{"compound": "bismuth bromide", "space_group": "#12", "system": "biaxial ε_∥ = -0.5%, (001) plane", "method": "r2SCAN+rVV10", "longest distance from Bi to its first shell of neighbours [Å]": 2.877, "strain normal to the (001) plane [%]": 0.300}
{"compound": "Zn2CdO3", "space_group": "#36", "method": "r2SCAN meta-GGA", "mean distance from Cd to its 4 nearest neighbours [Å]": 2.208}